First-principles data

crystal & space group & case & method & remark & result \\
\hline
Li2AgSn & Fm-3m, #225 & r2SCAN lattice parameters and atomic positions & r²SCAN + Boltzmann transport with a constant mean free path & not checked against measurements; the lattice has imaginary phonons at 295 K in one or more functionals & transverse orbital magnetoresistance Δρ/ρ at Bλ = 100 T nm (averaged over three axes) 0.62 %; transverse orbital magnetoresistance Δρ/ρ at Bλ = 1000 T nm (averaged over three axes) 29 %; longitudinal Lorentz-force magnetoresistance Δρ/ρ0 (three-axis mean, B × mean free path = 100 T nm) 0.30 %; longitudinal Lorentz-force magnetoresistance Δρ/ρ0 (three-axis mean, B × mean free path = 1000 T nm) 13 % \\
hydrogen transfer from SiH3* to the Sc/Si-terminated ScSi(010) surface (c < a < b axis convention) to give SiH2* and H* & - & - & harmonic transition-state theory on optB88-vdW//rev-vdW-DF2 & the same calculation in rev-vdW-DF2 missed its lab check on barriers; the program warned about an electronic state & base-10 logarithm of the per-site reverse rate constant in s⁻¹ at 300 °C and unit coverages 9.1 \\
Ge-Si bond breaking by F⁻(aq) in SiGe modeled as a GeHF2-SiH3 cluster & - & associative pathway, 3 additional explicit waters, etchant concentration 1 mol/L & DLPNO-CCSD(T)/CBS//B3LYP-D4 plus ωB97M-V/SMD solvation & this method missed its lab check; B3LYP-D4 and ωB97M-V disagree, so the saddle may be misplaced; ωB97M-V's barriers for Ge and SiGe are far above those from measured etch rates & Gibbs energy of activation at 25 °C taken as the largest increase from the reactants or any preceding minimum 168.2 kJ mol⁻¹; log10 of the Eyring rate constant per bond (s⁻¹) at 25 °C and 1 M etchant -16.7 \\
atomic Mo adsorbed on Si-terminated tetragonal MoSi2(112) precovered with 12.1 F per nm² & - & 1.24 nm² cell & r²SCAN+rVV10//rev-vdW-DF2 & the same calculation in rev-vdW-DF2 missed its lab check on clean surfaces; the surface itself rearranges; an adsorbed atom has sunk below the surface; may include a further rebuilding of the surface & formation energy, Mo(s) reference 0.80 eV; change in E_ads with respect to the pristine surface (positive = less strongly bound) 0.16 eV \\